Simulation summary

Formula; Symmetry; Case; Functional; Remark; Result; experimental value
BiCoS3; P4mm, #99; -; LDA; -; density of states within about 0.2 eV of the Fermi level 0.720 states/eV per atom; -
TaNb2C3; Immm, #71; (001)-plane biaxial strain: +2%, cell clamped out of plane; PBE; -; density of states within about 0.2 eV of the Fermi level 0.342 states/eV per atom; -
PbSnZnSe3; P3m1, #156; -; rev-vdW-DF2; doubtful; density of states within about 0.2 eV of the Fermi level 0.042 states/eV per atom; -
SnSi4C3Ge2; R3m, #160; under an applied pressure of 2 GPa; GFN1-xTB (tight binding); -; density of states within about 0.2 eV of the Fermi level 0.114 states/eV per atom; -
cubic SrMoO3; -; -; PBEsol; -; density of states within about 0.2 eV of the Fermi level 0.350 states/eV per atom; -
BiO2; P42/mnm; at 8 GPa; LDA; -; density of states within about 0.2 eV of the Fermi level 0.346 states/eV per atom; -
hcp Cu; -; P-3m1 starting geometry; LDA; -; "density of states within about 0.2 eV of the Fermi level 0.332 states/eV per atom; mean Fermi velocity 9.646 10⁵ m/s"; -
Er; Fm-3m; -; LDA (VWN); not the ground state; "density of states within about 0.2 eV of the Fermi level 15.29 states/eV per atom; mean Fermi velocity 0.347 10⁵ m/s; spin polarisation near the Fermi level -92.49 %; largest spin moment on one atom 2.320 μB"; Er (hcp, P63/mmc): ordered moment 9 μB (for Er, neutron diffraction)
CuPbO2; P4mm; at 3 GPa; PBE+U; doubtful; density of states within about 0.2 eV of the Fermi level 0.357 states/eV per atom; -
hexagonal VB2; -; -; PBE; -; "density of states within about 0.2 eV of the Fermi level 0.418 states/eV per atom; mean Fermi velocity 4.777 10⁵ m/s"; -
Mn5NiSnGe; Amm2, #38; uniaxial strain ε = -1% along [001]; PBE; -; "density of states within about 0.2 eV of the Fermi level 0.827 states/eV per atom; spin polarisation near the Fermi level 8.61 %; largest spin moment on one atom 2.017 μB; energy relative to the unstrained cell 0.906 meV/atom; uniaxial stress, positive in tension -2.197 GPa"; -
Al3Mo2; Fmmm, #69; -; PBEsol; -; density of states within about 0.2 eV of the Fermi level 0.427 states/eV per atom; -
ZrMoCN; P3m1; -; PBEsol; -; "density of states within about 0.2 eV of the Fermi level 0.690 states/eV per atom; mean Fermi velocity 3.250 10⁵ m/s"; -
W5Mo2; Fmmm; +3.6% uniaxial strain along [010], other dimensions held; vdW-DF2; -; density of states within about 0.2 eV of the Fermi level 0.570 states/eV per atom; -
α-Ge; -; -; PBE; -; "density of states within about 0.2 eV of the Fermi level 0.026 states/eV per atom; shear modulus (Hill average) 44.15 GPa; Young's modulus (Hill average) 106.3 GPa; elastic constant C11 104.1 GPa; elastic constant C12 37.78 GPa; elastic constant C44 53.50 GPa"; shear modulus 54.8 GPa, Young's modulus 128 GPa, C11 129 GPa (cubic, single crystal, 298 K), C12 48 GPa (cubic, single crystal, 298 K), C44 67 GPa (diamond, single crystal)
TiSTe; -; sheet, -1% biaxial strain in its plane; RPBE; doubtful; density of states within about 0.2 eV of the Fermi level 0.412 states/eV per atom; -
TiNbGe2Si2; C2, #5; ε = +1% along [100], all other strain components zero; PBEsol; -; "density of states within about 0.2 eV of the Fermi level 0.279 states/eV per atom; energy relative to the unstrained cell 1.456 meV/atom; uniaxial stress, positive in tension 3.150 GPa"; -
NbMoAs4; Cm, #8; uniaxial strain ε = +1.2% along [010]; r2SCAN; -; "density of states within about 0.2 eV of the Fermi level 0.463 states/eV per atom; energy relative to the unstrained cell 1.145 meV/atom; uniaxial stress, positive in tension 1.666 GPa"; -
HfNiGe; P4/nmm, #129; lattice fixed to that of PdNiGe; TPSS; -; density of states within about 0.2 eV of the Fermi level 0.436 states/eV per atom; -
MoVC2; Pmma, #51; (010)-plane biaxial strain: +1.5%, cell clamped out of plane; vdW-DF-cx; -; density of states within about 0.2 eV of the Fermi level 0.627 states/eV per atom; -
Ga2Al2NAs3; R3m, #160; -; PBE; -; density of states within about 0.2 eV of the Fermi level 0.078 states/eV per atom; -
FeCoPd2; Fm-3m, #225; lattice fixed to that of FeCoMn2; r2SCAN; -; "density of states within about 0.2 eV of the Fermi level 0.639 states/eV per atom; mean Fermi velocity 4.514 10⁵ m/s; spin polarisation near the Fermi level -74.27 %; largest spin moment on one atom 3.173 μB"; -
MgReAs2; R3m; -; PBE; -; "density of states within about 0.2 eV of the Fermi level 0.950 states/eV per atom; mean Fermi velocity 2.468 10⁵ m/s"; -
NbMoN2; P-3m1, #164; uniaxial strain ε = -4.5% along [0001]; r2SCAN; -; "density of states within about 0.2 eV of the Fermi level 0.387 states/eV per atom; mean Fermi velocity 6.007 10⁵ m/s; energy relative to the unstrained cell 48.42 meV/atom; uniaxial stress, positive in tension -32.79 GPa"; -